DFT results

| crystal | symmetry | theory | remark | result |
|---|---|---|---|---|
| Ni2CuAl | #123 | LAK | - | density of states within about 0.2 eV of the Fermi level 0.269 states/eV per atom |
| ordered Sr0.5Ca1.5GeO4 | #6 | DFT (PBEsol) | - | mean electron mass 0.38 electron masses |
| Ga2TaAsO8 | #65 | RPA@r²SCAN | - | energy of formation -2.14 eV per atom |
| RbAgSi2 | #123 | AM05 | without LO-TO splitting | top optical phonon 680 cm⁻¹ |
| ordered Sr2.5Ca0.5Ag2Zn | #12 | DFT (PBEsol) | without LO-TO splitting | top optical phonon 160 cm⁻¹ |
| Ca2HFCl2 | P-4m2 | optPBE-vdW | without LO-TO splitting | top optical phonon 931 cm⁻¹ |
| ordered SbSeI0.75Cl0.25 | #8 | GW (G0W0@r²SCAN) | - | theoretical smallest direct gap 1.152 eV |
| sodium tetrathiotantalate | #121 | r²SCAN+D3(BJ)-ATM | - | hole mass (harmonic mean over directions) 2.185 m_e |